Simulation summary

Formula  Space group  Theory  Result
diindium selenide  P-3m1, #164  r²SCAN+rVV10  volume 26.7 Å³/atom
Ti3C2Sb  P6_3/mmc, #194  r2SCAN  density 6.04 g/cm³; energy above competing phases -9 meV/atom; cohesive energy 6.16 eV/atom; states at Fermi level 0.40 per eV per atom